PBE+D2 predicts that Co₈GeN in P-42m, tetragonal has a density of states within about 0.2 eV of the Fermi level of 1.040 states/eV per atom, a spin polarisation near the Fermi level of -35.82 % and a largest spin moment on one atom of 1.323 μB. DFT-PBEsol gives PbSi4CGe4 in R3m a density of states within about 0.2 eV of the Fermi level of 0.232 states/eV per atom. PBEsol+D3(BJ) predicts that zinc-blende GaBi has a density of states within about 0.2 eV of the Fermi level of 0.083 states/eV per atom, a shear modulus (Hill average) of 21.87 GPa, a Young's modulus (Hill average) of 56.85 GPa, an elastic constant C11 of 66.83 GPa, an elastic constant C12 of 37.53 GPa and an elastic constant C44 of 28.61 GPa. DFT (r2SCAN) predicts that Au₂AgSn in P-6m2, hexagonal ((0001) plane strained biaxially by -0.8%) has a density of states within about 0.2 eV of the Fermi level of 0.463 states/eV per atom, a mean Fermi velocity of 8.455 10⁵ m/s, an energy relative to the unstrained cell of 1.029 meV/atom and a mean in-plane stress, positive in tension of -0.504 GPa. DFT-PBE gives CrCoHgZn in P4mm, tetragonal (at 8 gigapascals) a density of states within about 0.2 eV of the Fermi level of 0.493 states/eV per atom, a mean Fermi velocity of 3.138 10⁵ m/s, a spin polarisation near the Fermi level of -14.01 % and a largest spin moment on one atom of 2.972 μB. DFT-PBE gives SrRuN₂ in P4/nmm, tetragonal (keeping the SrSnN₂ lattice) a density of states within about 0.2 eV of the Fermi level of 0.726 states/eV per atom. MS2 predicts that TaNbVC₂ in R3m, rhombohedral has a density of states within about 0.2 eV of the Fermi level of 0.369 states/eV per atom. DFT-PBE gives Zr2PtNiSi4 in Pm a density of states within about 0.2 eV of the Fermi level of 0.291 states/eV per atom. DFT-PBE gives LuTe in Fm-3m, cubic (keeping the LaTe lattice) a density of states within about 0.2 eV of the Fermi level of 0.951 states/eV per atom and a mean Fermi velocity of 5.790 10⁵ m/s. DFT (r2SCAN) gives TaGa3 in I4/mmm a density of states within about 0.2 eV of the Fermi level of 0.152 states/eV per atom. DFT (LDA) predicts that PtPdNi2 in Cm (no spin) has a density of states within about 0.2 eV of the Fermi level of 2.393 states/eV per atom and a mean Fermi velocity of 1.893 10⁵ m/s. DFT (LDA) gives rock-salt HfN (keeping the ScN lattice) a density of states within about 0.2 eV of the Fermi level of 0.306 states/eV per atom and a mean Fermi velocity of 10.90 10⁵ m/s. GFN1-xTB (tight binding) predicts that lithium-intercalated graphite (LiC₆) ((0001) plane strained biaxially by +3%) has a density of states within about 0.2 eV of the Fermi level of 0.207 states/eV per atom, an energy relative to the unstrained cell of 51.14 meV/atom and a mean in-plane stress, positive in tension of 30.09 GPa. PW91 gives ε-Ag3Sn in Pmmn (+1.5% biaxial strain in the (001) plane) a density of states within about 0.2 eV of the Fermi level of 0.273 states/eV per atom. DFT-PBEsol gives Zr₃Mo₃GaSn in R3, rhombohedral a density of states within about 0.2 eV of the Fermi level of 1.120 states/eV per atom. DFT-PBE gives WMo3N4 in P-6m2 (+1.12% shear strain between [11-20] and [1-100]) a density of states within about 0.2 eV of the Fermi level of 0.369 states/eV per atom, an energy relative to the unstrained cell of 0.816 meV/atom and a shear stress of 2.305 GPa. DFT (LDA) gives MoReTe₄ in P-6m2, hexagonal a density of states within about 0.2 eV of the Fermi level of 0.671 states/eV per atom and a largest spin moment on one atom of 0.035 μB. DFT-PBEsol predicts that Fe₃Pt in Pm-3m, cubic (remark: doubtful) has a density of states within about 0.2 eV of the Fermi level of 1.474 states/eV per atom and a mean Fermi velocity of 3.693 10⁵ m/s. DFT (r2SCAN) predicts that TiWCP in R3m, rhombohedral ((10-10) plane strained biaxially by +3.6%) has a density of states within about 0.2 eV of the Fermi level of 0.550 states/eV per atom, a mean Fermi velocity of 3.744 10⁵ m/s, an energy relative to the unstrained cell of 38.73 meV/atom and a mean in-plane stress, positive in tension of 12.44 GPa. AM05+SOC predicts that CoAuSn₂ in P-3m1, trigonal (keeping the CoCuSn₂ lattice) has a density of states within about 0.2 eV of the Fermi level of 0.487 states/eV per atom and a mean Fermi velocity of 6.813 10⁵ m/s. MS2 gives SbNbS₄ in P-6m2, hexagonal ((0001) plane strained biaxially by +1%) a density of states within about 0.2 eV of the Fermi level of 0.660 states/eV per atom. DFT-PBE gives InS in Pm-3m, cubic a density of states within about 0.2 eV of the Fermi level of 0.246 states/eV per atom and a mean Fermi velocity of 10.81 10⁵ m/s. DFT-PBEsol predicts that Ru₂Nb₃C₂N₃ in Amm2, orthorhombic has a density of states within about 0.2 eV of the Fermi level of 0.431 states/eV per atom. DFT-PBEsol predicts that As2FeAlS6 in R3m has a density of states within about 0.2 eV of the Fermi level of 0.424 states/eV per atom, a spin polarisation near the Fermi level of -46.84 % and a largest spin moment on one atom of 2.058 μB.